Simulation summary

formula & symmetry & system & method & remark & result \\
\hline
tetragonal NbGeAs(100) & No. 129 & slab thickness = 10.7 Å & TASK & - & density of states within about 0.2 eV of the Fermi level 0.450 states/eV per atom \\
rhombohedral CsNa$_2$Bi & No. 166 & neutral point defect $\mathrm{V_{Bi}}$, 32-atom simulation cell & r²SCAN+rVV10 & doubtful & net spin moment of the cell 0.926 μB \\
hexagonal lithium sulfide(11$\bar{2}$0) & No. 194 & slab thickness = 9.7 Å & LDA & - & electron affinity 2.1 eV \\
Ti2TaNbC4 & R-3m & - & r2SCAN & - & lattice constant a 3.119 Å; lattice constant c 30.49 Å \\
orthorhombic Ga$_2$BiSbO$_8$(100) & No. 65 & slab thickness = 9.7 Å & PBEsol+D3(BJ) & doubtful: it includes the strain energy of another functional's geometry & surface energy 1.9 J/m2 \\
monoclinic W$_3$SeS$_4$Te & No. 8 & - & LC-ωPBE & doubtful: it includes the strain energy of another functional's geometry & energy of mixing from W3S5Te and W3Se5Te in the Cm structure -4.183 meV/atom \\
orthorhombic B$_5$N$_4$P & No. 44 & neutral point defect $\mathrm{V_{B}}$ (next to 3 N), 70-atom supercell, elemental reference states & r²SCAN+rVV10 & doubtful: the cell isn't fully relaxed & formation energy 3.5 eV \\
cubic ScRh$_3$(311) & No. 221 & slab thickness = 4.7 Å & r²SCAN+rVV10 & - & work function 4.5 eV \\